Compound & Method & Forward barrier E$_a$,fwd, referenced to the adsorbed reactant [eV] \\
\hline
formation of cyclo[C(CHCH)CCHCHCHCH]* and H* from cyclo[C(CHCH)CHCHCHCHCH]* on the Mo(321) facet & RPBE//rev-vdW-DF2 & 1.14 \\